First-principles data

At the r2SCAN on r2SCAN+rVV10 geometries level, MoTe$_2$ (2H polytype, P63/mmc) containing 5.4×10²⁰ N atoms per cm³ on 2.08% of its Te lattice sites (neutral dopants periodically arranged in the layered bulk, cell fixed to the undoped r2SCAN+rVV10 one, spin-orbit interaction omitted) (remark: not checked against measurements; its carriers are neither clearly free nor bound) shows a total magnetization per dopant atom of 0.67 μB, a magnetisation projected onto the N atom of 0.08 μB and a spin moment on the atoms adjacent to N of -0.02 μB.
According to LAK on r2SCAN geometries, an O atom (bonded to 1 Ga and 2 Zn; 3.15 Å from the defect) at an O vacancy (charge +2; the missing O was bonded to 1 Ga and 2 Zn; nearest metals Zn at 2.4 Å, Ga at 2.4 Å, Zn at 3.0 Å, Zn at 3.2 Å and Zn at 3.5 Å) in a-Ga-Zn-O (cation ratio Ga:Zn = 1:2) (remark: such values missed their lab check; a learned potential made the glass) has an electric quadrupole coupling constant C_Q of the O-17 nucleus of 4.45 MHz.